[HSE06-D3(BJ)//r²SCAN+rVV10] (101) face of α-cristobalite (SiO2) bearing 4.9 single silanols (≡Si–OH) per square nanometre, reaction Zn-O-H* + ZrCl4 → Zn-O-ZrCl3* + HCl (next cycle's ligand exchange; following O-H* + ZnMe2 → O-ZnMe* + CH4 and then O-ZnMe* + H2O → O-Zn(OH)* + CH4; the grafted Zn is bonded to one O and one OH of the surface), periodic cell with a 1.63 nm² cross section: computed thin-slab Eg including surface states prior to reaction = 6.74 eV, highest occupied level of the slab relative to the vacuum level before the reaction = -8.38 eV, vacuum-referenced LUMO level of the slab prior to the reaction = -1.64 eV, computed transition-state bandgap of the thin slab with surface states included = 5.76 eV, computed thin-slab band gap including surface states after the reaction and removal of any gaseous product = 6.26 eV, E_HOMO (slab, vs. vacuum, after reaction, any gas product removed) = -8.89 eV